{"compound": "monoclinic SnCl4·3H2O", "space_group": "P21/c, No. 14", "method": "r2SCAN+rVV10", "enthalpy of formation [eV per atom]": -1.16}
{"compound": "Rb2ZnSiH6", "space_group": "R-3m", "method": "HSE", "theoretical smallest direct gap [eV]": 4.43}
{"compound": "rhombohedral TaTi2P6TeO24", "space_group": "R3, No. 146", "system": "start: r²SCAN", "method": "G₀W₀@r2SCAN", "lowest direct r2SCAN+G0W0 bandgap [eV]": 3.72, "smallest vertical gap minus band gap by single-shot GW on r2SCAN orbitals [eV]": 0.07}
{"compound": "Hf2NbC3", "space_group": "P63/mmc", "method": "r²SCAN", "modulus of rigidity (G) [GPa]": 170, "Young's modulus [GPa]": 419}
{"compound": "BiP9", "space_group": "P21/c", "system": "(011) surface", "method": "r²SCAN", "E_surf [J/m²]": 0.06}
{"compound": "tetragonal Ga2ZnGeP4", "space_group": "I-42m, No. 121", "method": "r²SCAN", "E_b (hydrogenic donor) [meV]": 93.8, "donor Bohr radius [angstrom]": 6.4, "effective static dielectric constant seen by a point charge": 11.8}
{"compound": "monoclinic lead tantalum oxide (Pb2Ta2O7)", "space_group": "C2, No. 5", "method": "r2SCAN+rVV10", "ΔE vs. competing phases [meV atom⁻¹]": 42}
{"compound": "tetragonal MgPbTeO6", "space_group": "P42nm, No. 102", "method": "HSE", "theoretical smallest direct gap [eV]": 1.99}
{"compound": "alpha-domeykite (Cu3As)", "system": "(100) surface plane", "method": "learned potential, on a structure that it relaxed and DFT didn't", "hydrogen adsorption energy predicted by a machine-learning interatomic potential on a structure optimised by the potential rather than by DFT [eV]": -0.41, "ML-potential ΔE_ads(CH3) on the ML-relaxed, not DFT-relaxed, structure [eV]": 0.59, "E_ads(H) − E_ads(CH3) (ML potential energies and geometry, not DFT-relaxed) [eV]": -1.00}
{"compound": "CaTi5O11", "space_group": "Pnma", "method": "r²SCAN", "theoretical bandgap [eV]": 3.02}
{"compound": "Si33C31", "space_group": "P-43m", "method": "r²SCAN", "enthalpy of formation [eV per atom]": -0.23}
{"compound": "orthorhombic WSi2O6", "space_group": "Pbcn, No. 60", "method": "r2SCAN+U", "maximum on-site magnetic moment [μB]": 0.87, "saturation magnetisation μ_0M_s [T]": 0.00, "ferromagnetic stabilization energy relative to the lowest competing magnetic order [meV per magnetic atom]": -42}
{"compound": "rhombohedral TiSc4RbB8O2", "space_group": "R-3m, No. 166", "method": "r2SCAN+rVV10", "magnetic moment per atom [Bohr magnetons per atom]": 0.00}
{"compound": "monoclinic Mg3Na6Ge4Se12", "space_group": "P2, No. 3", "method": "r²SCAN", "enthalpy of formation [eV per atom]": -1.02}
{"compound": "Sn4B2O11", "space_group": "P-1", "method": "r²SCAN", "atomic volume [Å³/atom]": 11.5}
{"compound": "KHg2AlS4", "space_group": "I-42m", "method": "r2SCAN+rVV10", "ρ_calc [g/cm3]": 5.17, "ΔE vs. competing phases [meV atom⁻¹]": 79, "cohesive energy per atom [eV per atom]": 3.12}